Computed values

Task: estimate the G0W0@r2SCAN result for CaLi2S4Si (I-42m, No. 121).
Answer: computed Eg^G₀W₀ 4.71 eV

Task: estimate the G0W0@r2SCAN result for InMoNbO7 (P21/m, No. 11).
Answer: computed Eg^G₀W₀ 4.04 eV

Q: What does G0W0@r2SCAN give for LiORb (Cmce, No. 64)?
A: The computed Eg^G₀W₀ is 5.05 eV.

Q: What does G0W0@r2SCAN give for Na4BaTi2Si10B2O30 (P-1)?
A: The computed Eg^G₀W₀ is 6.64 eV.

Task: estimate the G0W0@r2SCAN result for AlNbF8 (P-1).
Answer: computed Eg^G₀W₀ 9.97 eV

Task: estimate the G0W0@r2SCAN result for Ba3H2Si2O6 (R-3m).
Answer: computed Eg^G₀W₀ 7.00 eV

Q: What does G0W0@r2SCAN give for rhombohedral AlBiO3 (R3c, No. 161)?
A: The computed Eg^G₀W₀ is 4.41 eV.

Task: estimate the G0W0@r2SCAN result for BaO4Y2 (Pmmn, No. 59).
Answer: computed Eg^G₀W₀ 5.69 eV

Q: What does G0W0@r2SCAN give for Cs4Li3MgSbTe3 (C2/m, No. 12)?
A: The computed Eg^G₀W₀ is 2.93 eV.